{"formula": "amorphous InGaZnO4 of low density (5.53 g/cm³)", "case": "O atom (neighbours Ga at 1.82 Å (which has 4 O), Zn at 2.02 Å (5 O), In at 2.08 Å (5 O); 2.38 Å from the defect) at an O vacancy (charge +2; the missing O was bonded to 1 In and 2 Ga; nearest metals In at 2.3 Å, Ga at 2.5 Å, Zn at 2.9 Å, Ga at 3.1 Å and Ga at 3.5 Å)", "xc": "HSE06 on r2SCAN geometries", "remark": "such values missed their lab check; a learned potential made the glass", "¹⁷O NMR quadrupolar coupling parameter C_Q [MHz]": 5.95, "quadrupole asymmetry parameter η": 0.47}
{"formula": "AlN(0001) with 3 OH + 1 H2O per four top-layer Al atoms, one on each", "case": "etch step *Al + *OH + HF(g) + H2O(g) → *Al-F + H2O(g) + H2O(g) (HF turning OH into H2O, with H2O as the proton's relay), supercell cross-section 1.00 nm²", "xc": "HSE06-D3(BJ)//r2SCAN+rVV10", "remark": "one edge is a state of the slab's back; other bonds change too; the polar slab has an unscreened field; the surface is metastable, as it has a lower form", "calculated HOMO–LUMO gap of the thin slab after the step (including surface states, any gaseous product removed) [eV]": 4.02, "position of the slab's highest occupied electronic level after the step and loss of any gaseous product (vacuum level set to zero) [eV]": -7.71, "lowest unoccupied energy level of the slab relative to vacuum after the reaction step and removal of any gaseous product [eV]": -3.69}
{"formula": "Si0.5Ge0.5(100)-(2×1), with one H on each dimer atom", "case": "recoil ejection of GeH from the surface, kick along the outward normal to the group GeH as a whole, which has 2 Ge-Ge and 1 Ge-Si bonds to the surface and whose Ge lies 1.45 Å below the highest atom, 1.22 nm² cell at 0 K", "xc": "r²SCAN", "remark": "not checked against measurements", "energy to remove a neutral GeH fragment to infinity without any relaxation [eV]": 6.03}
{"formula": "H at the Σ11 (113)[1-10] STGB in fcc Ir", "case": "interstitial impurity, 2.72 impurity atoms per nm²", "xc": "r2SCAN + Landauer transport", "remark": "this method missed its lab check on pure metals' clean boundaries; may not be converged", "ΔRA relative to the clean boundary [fΩ m²]": 0.005, "ASR (area-specific resistance) [fΩ m²]": 0.289, "R̄ [%]": 37.1, "G/A (Landauer) [×10¹⁵ S/m²]": 1.282}
{"formula": "amorphous gallium zinc oxide with an atomic Ga:Zn ratio of 1:5", "case": "O atom (bonded to 1 Ga and 2 Zn; 3.89 Å from the defect) at interstitial H (charge -1; as a hydroxyl; nearest metals Zn at 2.5 Å, Zn at 2.5 Å, Zn at 2.6 Å, Zn at 2.6 Å and Zn at 3.1 Å)", "xc": "LAK on r2SCAN geometries", "remark": "such values missed their lab check; a learned potential made the glass; metals trap two of the electrons, and in HSE06 such forms are almost never as stable as charge +1; includes a lasting rearrangement of the glass", "¹⁷O NMR quadrupolar coupling parameter C_Q [MHz]": 4.60}
{"formula": "gas-phase dissociation GeHMe2⁺ → GeHMe⁺ + CH3", "xc": "ωB97M-V//ωB97X-D3(BJ)", "remark": "not checked against measurements", "dissociation energy at 0 K [eV]": 3.73}
{"formula": "hydroxylated α-Al2O3(0001) (15.3 bridging OH/nm²)", "case": "band of the O-H stretch of OH bonded to two Al (the higher in wavenumber of 2 such; 7 modes per cell), supercell cross-section 1.4 nm²", "xc": "GGA-PBEsol", "remark": "not checked against measurements; rough, from few k-points", "infrared band strength per cell, summed over the two in-plane axes [km/mol]": 28}
{"formula": "otherwise H-passivated InN(0001) slab with the 2×2 N-adatom structure", "case": "reaction NH2* + H* → NH3(g) (recombinative desorption) at an adatom and the nearest rest atom (N-H and In-NH2), periodic surface cell, 1.30 nm²", "xc": "r2SCAN+rVV10", "remark": "this method missed its lab check on barriers", "reaction barrier [eV]": 1.92, "E_a,rev (from adsorbed products) [eV]": 0.29}
{"formula": "porous methylated silica glass (SiCOH) containing two CH3 groups per three Si (modeled by Si27C18O45H54)", "case": "one H2O molecule", "xc": "transition-state theory on r2SCAN+rVV10", "remark": "this method missed its lab check on average over such films; the glass is a bond-switching model; uncertain by an order of magnitude or more; a real film may be far more permeable; in some cells one of the path's saddles is unconfirmed, so the barrier may be too low, or a lower path may be missing", "median log10 gas permeability over 5 cells (mol·m⁻¹·s⁻¹·Pa⁻¹, dilute limit, 200 °C)": -11.8, "median log10 gas permeability over 5 cells (mol·m⁻¹·s⁻¹·Pa⁻¹, dilute limit, 400 °C)": -12.1}
{"formula": "the reaction (Cp)* → cyclo[CCHCHCHCH]* + H* on Si-terminated NbSi2(10-12)", "xc": "harmonic transition-state theory on optB88-vdW//rev-vdW-DF2", "remark": "the same calculation in rev-vdW-DF2 missed its lab check on barriers", "base-10 logarithm of the forward reaction rate constant in s⁻¹ at 200 °C": 4.3, "base-10 logarithm of the forward reaction rate constant in s⁻¹ at 300 °C": 5.9, "base-10 logarithm of the forward reaction rate constant in s⁻¹ at 400 °C": 7.1}
{"formula": "CHCHCHCCCHO_ads on molybdenum (110)", "xc": "RPBE//rev-vdW-DF2", "remark": "the same calculation in rev-vdW-DF2 missed its lab check", "ΔE_f (vs. CH4(g), H2O(g), H2(g)) [eV]": 6.70}
{"formula": "oxidation of the Ge–Si bond in the SiGe cluster model GeH2(SiH3)-SiH3 by HO2⁻ in water", "case": "no further explicit waters, etchant at 1 mol/L, an alternative to the lowest path found, multistep oxidation", "xc": "LC-ωPBE-D3(BJ)/SMD//B3LYP-D4", "remark": "this method missed its lab check; rough, as a constrained structure stands in for a saddle; with so few waters the separated reactants lie too high, so the etchant seems too reactive; ωB97M-V's barriers for Ge and SiGe are far above those from measured etch rates", "effective activation Gibbs energy at 25 °C (maximum rise above the lowest preceding minimum, reactants included) [kJ/mol]": 58.5}
{"formula": "amorphous gallium zinc oxide with an atomic Ga:Zn ratio of 1:1", "case": "O atom (bonded to 4 Zn at 1.92 to 2.04 Å), pristine, quenched model 2", "xc": "r²SCAN", "remark": "such values missed their lab check; a learned potential made the glass", "¹⁷O NMR quadrupolar coupling parameter C_Q [MHz]": 3.07, "quadrupole asymmetry parameter η": 0.18}
{"formula": "Nb", "sg": "Im-3m", "case": "free-standing 0.79 nm diameter [100] nanowire, 9 atoms per repeat, 300 K, current along the wire", "xc": "PBEsol + non-self-consistent spin-orbit coupling on rescaled r2SCAN geometries", "remark": "not checked against measurements; functionals differ widely on its moments; the k-mesh may miscount a channel; run without spin, though it may be magnetic", "ballistic Landauer conductance [G₀]": 15.7, "ballistic conductance per unit area [×10¹⁵ S/m²]": 2.50, "bulk-normalized ballistic conductance per area": 1.27, "CRTA conductivity divided by the bulk value at identical τ": 0.846}
{"formula": "amorphous indium gallium oxide with an atomic In:Ga ratio of 2:1", "case": "Ga atom (neighbours O at 1.83, 1.87 and 1.88 Å; H at 1.54 Å; nearest metal In at 3.22 Å; 1.54 Å from the defect) at interstitial H (charge -1; as H on metal; nearest metals Ga at 1.5 Å, Ga at 2.6 Å, Ga at 2.9 Å, In at 2.9 Å and In at 3.3 Å)", "xc": "r²SCAN", "remark": "such values missed their lab check; a learned potential made the glass; usually not the lowest form at this charge; includes a lasting rearrangement of the glass; the sign means little, as η is near 1", "⁷¹Ga quadrupole coupling constant (C_Q) [MHz]": -22.5, "quadrupole asymmetry parameter η": 0.90}
{"formula": "MeCHO adsorbed on α-cristobalite SiO2(101) with 4.9 single silanols per nm²", "case": "coverage 0.61 per nm², intact", "xc": "r2SCAN+rVV10", "remark": "at best metastable, as a reacted form is lower in r2SCAN+rVV10", "net Bader charge of the adsorbate [e]": 0.04, "adsorption-induced vacuum level shift [eV]": -0.43}
{"formula": "In-Ga-Zn oxide (amorphous, 1:2:1 metal atomic ratio)", "case": "O atom (bonded to 1 In and 2 Ga; 2.64 Å from the defect) at interstitial H (charge +1; as a hydroxyl; nearest metals Ga at 2.4 Å, Ga at 2.4 Å, Zn at 2.4 Å, Ga at 2.7 Å and Zn at 2.9 Å)", "xc": "LAK on r2SCAN geometries", "remark": "such values missed their lab check; a learned potential made the glass", "¹⁷O NMR quadrupolar coupling parameter C_Q [MHz]": 6.57}
{"formula": "SiTi", "sg": "#62", "case": "randomly placed Ti vacancies, concentration 12% on the titanium sublattice, 6.2 per 100 sites overall", "xc": "GGA-PBEsol", "shortest Ti–Ti distance [Å]": 3.05, "minimum Ti–Si nearest-neighbor distance [Å]": 2.46, "shortest Si–Si distance [Å]": 2.29}
{"formula": "insertion reaction ZnCl2 + SiCl2 → Zn(SiCl3)Cl in the gas phase", "xc": "ωB97X-D3(BJ)", "Hirshfeld charge at the Zn center of the product [e]": 0.45, "Hirshfeld charge at the Si center of the product [e]": 0.19}
{"formula": "pristine Ru(0001)", "case": "C atom (in CO; bonded to O, and to Ru of the surface; one of 2 alike) of the adsorbed product of the step Co(C5H5)(CO)* → Co(C5H5)* + CO* (earlier: CoCp(CO)2 dissociates at its bond to CO), adsorbed at an areal density of 0.99/nm²", "xc": "RPBE ΔSCF on r2SCAN+rVV10 geometries", "remark": "its lab check passed, but had no case like this; not fully relaxed in its magnetic state; may be in another magnetic state; the product may have lower forms", "C 1s core-electron binding energy (CEBE) from E_F on a scale anchored to one measured line [eV]": 285.46}
{"formula": "gas-phase dissociative electron attachment e⁻ + TiCl(NMe2) → TiCl + NMe2⁻", "xc": "ωB97M-V//ωB97X-D3(BJ)", "remark": "not checked against measurements", "thermochemical threshold at 0 K [eV]": 3.03}
{"formula": "rupture of the Zr–N bond of ZrF3-NHZr(OH)3 (a molecular model of the oxidised surface of zirconium nitride) by the HF2⁻ anion in water", "case": "3 additional explicit waters, etchant concentration 1 mol/L, via initial coordination of the entering group to the metal", "xc": "LC-ωPBE-D3(BJ)/SMD//B3LYP-D4", "remark": "this method missed its lab check; another path, with a much lower barrier, may be taken instead; the metal has fewer neighbors than in many solids, so may react far more easily than its film; the metal may hold too few waters; ωB97M-V's barriers on metals are below measured ones; forms with a further bridge, which can be much lower, were left out", "effective activation Gibbs energy at 25 °C (maximum rise above the lowest preceding minimum, reactants included) [kJ/mol]": 84.2, "log10(k_Eyring/s⁻¹) per bond at 25 °C with 1 mol/L etchant": -2.0}
{"formula": "gas-phase reaction Bi(NiPr2)3 → Bi(NiPr2)2 + NiPr2", "xc": "a collision-limit estimate on ωB97M-V//PBE0-D3(BJ)", "remark": "not checked against measurements", "log10 of the upper-bound first-order rate constant (s⁻¹) in the high-pressure limit at 200 °C": 4.3, "log10 of the upper-bound first-order rate constant (s⁻¹) in the high-pressure limit at 300 °C": 7.4, "log10 of the upper-bound first-order rate constant (s⁻¹) in the high-pressure limit at 400 °C": 9.4}
{"formula": "SiO2 on Si(001) (model 3)", "case": "Si atom (bonded to 1 O at 1.64 Å and 3 Si at 2.32 to 2.35 Å; 3.0 Å from the defect's centre; 2.4 Å into the Si from the interface) at a regular Si-Si bond with added H (charge 0; spin moment 1 μB; 0.5 Å into the Si from the interface) in a stack", "xc": "HSE06 ΔSCF", "remark": "atoms' shifts narrowly missed their lab check; one small model of the interface; the mean of any spin-split line; the passivant doesn't stay bonded at the defect; the named bond stays whole, and another breaks; the frozen core made Si's shifts 12% too large in test molecules", "Si 2p core-level shift relative to the same atom in the defect-free structure [eV]": 0.03}
{"formula": "dissociative (e,2e) ionization of gas-phase Ir(PF3) to Ir⁺ and neutral PF3", "xc": "B2GP-PLYP-D3(BJ)//ωB97X-D3(BJ)", "remark": "not checked against measurements; a ground state's spin is unsure", "thermochemical threshold at 0 K [eV]": 11.60}
{"formula": "Si(100)-(2×1), with one H on each dimer atom", "case": "etch step (*Si)2(*SiH)SnH + HCl(g) → (*Si)2SnHCl + *SiH2 (HCl breaking the Sn-Si dimer bond; Sn in place of the reacting Si atom), 1.18 nm² cell", "xc": "rev-vdW-DF2//r2SCAN+rVV10", "remark": "r2SCAN+rVV10 missed its lab check on barriers", "E_act (adsorbed reactants → TS) [eV]": 1.07, "energy of the transition state with respect to the infinitely separated reactants [eV]": 0.93, "reverse barrier [eV]": 1.53, "overall activation energy (maximum energy increase from any state to any subsequent state) [eV]": 1.07}
{"formula": "isolated neutral As–Te diatomic system", "case": "lowest electronic state found, positive when Te carries the partial positive charge", "xc": "scalar-relativistic r2SCAN", "dipole moment at a separation of 1.4 Å [D]": 0.78, "dipole moment at a separation of 1.5 Å [D]": 0.82, "dipole moment at a separation of 1.6 Å [D]": 0.84, "dipole moment at a separation of 1.8 Å [D]": 0.76, "dipole moment at a separation of 2 Å [D]": 0.53, "dipole moment at a separation of 2.2 Å [D]": 0.20}
{"formula": "In-Ga-Zn oxide (amorphous, 3:1:2 metal atomic ratio)", "case": "Zn atom (neighbours O at 1.94, 1.96, 2.03, 2.18 and 2.48 Å; nearest metal In at 3.03 Å), pristine, quenched model 4", "xc": "r²SCAN", "remark": "not checked against measurements; a learned potential made the glass", "ΔE_B(Zn 1s, initial state) with respect to the pristine-film Zn average [eV]": -0.19}
{"formula": "gaseous CuH(hfac)", "case": "name: (hexafluoroacetylacetonato)hydridocopper", "xc": "PBE0-D3(BJ)//ωB97X-D3(BJ)", "remark": "not checked against measurements; the double hybrid and the other functionals disagree", "vertical electron affinity [eV]": 2.32, "adiabatic electron affinity EA_ad [eV]": 2.77, "vertical detachment energy (VDE) of the anion [eV]": 3.44}
{"formula": "Pt2ScSi", "sg": "#63", "case": "r2SCAN cell and atomic positions, with b > c > a", "xc": "HSE06 + Boltzmann transport with a constant mean free path", "remark": "the same calculation in r2SCAN missed its lab check; a component's sign depends on the scattering that is assumed; so anisotropic that a polycrystal's value can lie far from the mean", "ordinary Hall coefficient R_0 at 295 K in a weak field parallel to a (negative for electron-like carriers) [×10⁻¹⁰ m³/C]": -2.56, "ordinary R_H at 295 K (H ∥ b, low-field limit, negative if electron-like) [×10⁻¹⁰ m³/C]": 1.50, "low-field ordinary Hall coefficient R_H at 295 K for B ∥ c [×10⁻¹⁰ m³/C]": 2.68, "low-field ordinary Hall constant at 295 K, averaged over field directions (positive if hole-like) [×10⁻¹⁰ m³/C]": 0.541}
{"formula": "bare Co(0001) surface", "case": "reaction aniline → C6H6N* + H* (by C-H scission), 0.84 nm² slab cell, gas phase at 10 Pa", "xc": "transition-state theory on r2SCAN+rVV10", "remark": "this method missed its lab check on sticking probabilities; assumes that the H is carried off; with estimated vibrations", "log10(net TOF / s⁻¹) at 150 °C, without competing reactions": 1.2, "log10(net TOF / s⁻¹) at 250 °C, without competing reactions": 3.5, "log10(net TOF / s⁻¹) at 350 °C, without competing reactions": 4.3, "log10(net TOF / s⁻¹) at 450 °C, without competing reactions": 4.3}
{"formula": "gaseous GePhCl2", "case": "name: dichloro(phenyl)germanium", "xc": "ωB97M-V//ωB97X-D3(BJ)", "remark": "not checked against measurements", "adiabatic electron affinity EA_ad [eV]": 3.08}